Calculations on Mg3Cu8In (No. 8) with HISS yield a D(E) averaged from about 0.4 eV below to about 0.4 eV above EF of 0.317 states/eV per atom.
With GGA-PBEsol, we obtain for Hf2TiN2 (No. 12) a bulk modulus B of 218 GPa.
With r²SCAN, we obtain for an antimony-for-sulfur substitution (site 2 of 3) in Mg2Cd3S3Te2 (No. 8) (1 in 9) a lattice parameter a of 7.460 Å, a lattice parameter b of 4.308 Å, a lattice parameter c of 18.06 Å, a mean distance between the dopant and its 4 nearest neighbours of 2.736 Å and a volumetric strain based on volume per atom of 1.868 %.
With HSE12, we obtain for a neutral Sn vacancy (next to 5 S and 1 Se) in a sheet of Sn2PtS5Se (27-atom cell) (remark: doubtful) an ionisation energy of 6.8 eV.
Calculations on Y2Cu8AlGa3 (No. 115) with r²SCAN yield a D(E) averaged from about 0.4 eV below to about 0.4 eV above EF of 0.319 states/eV per atom and an enthalpy of mixing ΔH_mix from the I4/mmm end members YCu4Al2 and YCu4Ga2 of -4.474 meV/atom.
With GW (G0W0@r2SCAN), we obtain for a neutral missing silicon atom in beta-KSiH3 (40-atom cell) a computed max. energy gap near EF of 3.406 eV and a computed gap between the highest occupied and lowest unoccupied levels of 3.406 eV.
Calculations on a neutral selenium antisite on the sulfur site in BaAg2GeSSe3 (No. 1) (32-atom cell) with r²SCAN yield a mean radial displacement of the defect's first coordination shell (positive outward) of 0.078 Å and a maximum host-atom displacement of 0.105 Å.
With TM, we obtain for Cd2OTe (No. 122) (remark: doubtful: it includes the strain energy of another functional's geometry) a formation energy from the elements of -0.6 eV atom⁻¹.
Calculations on a neutral yttrium antisite on the magnesium site (next to 10 Mg and 2 Y) in Mg14YSn (No. 187) (32-atom cell) with HSE yield a D(E) averaged from about 0.4 eV below to about 0.4 eV above EF of 0.458 states/eV per atom.
Calculations on LaY3Au2 (No. 123) with MACE-MPA-0 (machine-learned potential) yield a single-crystal elastic constant C44 of 28.09 GPa, an isotropic Poisson ratio (VRH) of 0.284, a longitudinal wave speed cL in a polycrystal of 3.275 km s⁻¹, an isotropic aggregate VS of 1.799 km s⁻¹ and a Debye temperature from elastic constants of 198.0 K.
With HSE, we obtain for the (100) surface of Au6Ag2Zn3 (No. 12) (4.6 Å film) a computed electronic band gap of 0.0 eV.
Calculations on Mg2HfTi3O10 (No. 8) with r²SCAN yield an average volume per atom of 12 Å^3/atom.
Calculations on Zn8S5Se3 (No. 25) with HSE yield a lattice parameter a of 3.908 Å, a lattice parameter b of 15.66 Å and a lattice parameter c of 5.519 Å.
With HSE, we obtain for the (010) surface of Al2AsSb (No. 26) (21.7 Å film) a computed electronic band gap of 1.3 eV.
With PET-OMAD-S (machine-learned potential), we obtain for a neutral zinc antisite on the aluminum site (5-fold site) in Ca2MgZn4Al3 (No. 115) (30-atom cell, from the pure elements) a defect formation energy of 0.0 eV.
With r²SCAN, we obtain for a neutral Sc vacancy in ScCo4Al3 (P4/mmm) (32-atom cell, from the pure elements) a defect formation energy of 3.5 eV.
With r²SCAN, we obtain for WCoNi2 (No. 139) an average volume per atom of 11 Å^3/atom.
Calculations on Fe4CoPd2Ni (No. 123) with GGA-PBEsol yield a computed electronic band gap of 0.0 eV.
With r²SCAN, we obtain for a neutral missing antimony atom (next to 10 Ti) in Ti10CuSb5 (No. 5) (32-atom cell) a mean radial displacement of the defect's first coordination shell (positive outward) of -0.201 Å and a maximum host-atom displacement of 1.192 Å.
Calculations on the (100) surface of MgLa2SiO6 (No. 87) (10.7 Å film) with HSE yield a CBM depth below vacuum of 1.9 eV.
Calculations on the (11-20) surface of Sr2PtAl (R3m) (10.8 Å film) with r²SCAN yield a vacuum work function of 2.9 eV.
With HSE, we obtain for Pb2GeBr6 (No. 162) a computed max. energy gap near EF of 2.981 eV and a computed gap between the highest occupied and lowest unoccupied levels of 2.981 eV.
Calculations on LaNi4Zn2 (No. 139) with HSE yield a computed electronic band gap of 0.0 eV.
Calculations on the (100) surface of BaAu (No. 62) (8.3 Å film) with optB88-vdW (remark: doubtful: it includes the strain energy of another functional's geometry) yield a surface formation energy of 0.7 J/m^2.